Crystal	System	Method	Distance between the Ni-Ni neighbours that the load stretches most (at 0% strain) [Å]	Radius of the largest void, to the nearest nucleus (at 0% strain) [Å]
interstitial B at the Σ5 (310)[001] symmetric tilt grain boundary in CsCl-type NiAl	112-site bicrystal (narrowest width 5.7 Å, GBs 13 Å apart) with one B per 0.52 nm² of GB, stretched normal to the GB plane at 0 K with the lateral cell vectors frozen, strain defined with respect to the clean GB cell's length	r²SCAN	2.73	2.1